First-principles data

a layer of atomic H on the Mo(100) surface (10.1 H atoms/nm²) was studied in BEEF-vdW on rescaled rev-vdW-DF2 geometries (remark: the same calculation in rev-vdW-DF2 missed its lab check on pure metals), where its mean adsorption energy per H atom (H taken from gaseous ½ H2, negative if exothermic) equals -0.47 eV.